First-principles data

With DFT-PBEsol, we obtain for the CaMgS2(001) surface (Cmcm) (film thickness 8.2 Å) a surface energy σ of 0.4 J/m^2.

Calculations on the (100) surface of BaAu3Si (I4mm) (7.0 Å film) with DFT-PBEsol yield a surface energy σ of 0.8 J/m^2.

Calculations on the Cl5Fr2OTa(100) surface (I4mm) (film thickness 3.5 Å) with DFT-PBEsol yield a surface energy σ of 0.1 J/m^2.

With DFT-HSE06, we obtain for the PPd4(001) surface (I41/a) (film thickness 11.1 Å) (remark: doubtful: it includes the strain energy of another functional's geometry) a surface energy σ of 1.4 J/m^2.

With r2SCAN+SOC, we obtain for the Ir2MgSn2(10-10) surface (P-3m1) (film thickness 11.6 Å) (remark: doubtful: it includes the strain energy of another functional's geometry) a surface energy σ of 1.5 J/m^2.

With PET-OMAD-S (machine-learned potential), we obtain for the AsC2Hf4Se(11-20) surface (P-6m2) (film thickness 8.5 Å) a surface energy σ of 2.3 J/m^2.

Calculations on the FePt3(100) surface (I4/mmm) (film thickness 3.9 Å) with MEAM (force field) yield a surface energy σ of 2.5 J/m^2.

Calculations on the Ga2Mn2Sn(0001) surface (P-3m1) (film thickness 5.0 Å) with PBEsol+SOC yield a surface energy σ of 1.5 J/m^2.

With DFT-r2SCAN, we obtain for the Co2Ge2Lu(100) surface (I4/mmm) (film thickness 7.7 Å) a surface energy σ of 2.0 J/m^2.

Calculations on the MoTa(100) surface (P4/nmm) (film thickness 4.8 Å) with r2SCAN+SOC (remark: doubtful: it includes the strain energy of another functional's geometry) yield a surface energy σ of 3.4 J/m^2.

With MS0, we obtain for the CaCu2Si(11-20) surface (R-3m) (film thickness 8.1 Å) (remark: doubtful: it includes the strain energy of another functional's geometry) a surface energy σ of 1.2 J/m^2.

Calculations on the BaO6Sc2Sr2(101) surface (I4/mmm) (film thickness 12.0 Å) with r2SCAN+D3(BJ)-ATM yield a surface energy σ of 0.9 J/m^2.

With PET-MAD-S 1.6 (machine-learned potential), we obtain for the NbTa5W6(001) surface (Immm) (film thickness 13.6 Å) a surface energy σ of 3.0 J/m^2.

Calculations on the La2SiZn(010) surface (P21/m) (film thickness 4.1 Å) with r2SCAN+SOC (remark: doubtful: it includes the strain energy of another functional's geometry) yield a surface energy σ of 0.9 J/m^2.

With r2SCAN+SOC, we obtain for the Au2NbZn3(110) surface (P4/mmm) (film thickness 8.1 Å) (remark: doubtful: it includes the strain energy of another functional's geometry) a surface energy σ of 1.4 J/m^2.

Calculations on the Ba2InPt2(010) surface (C2/c) (film thickness 9.3 Å) with DFT-r2SCAN yield a surface energy σ of 0.8 J/m^2.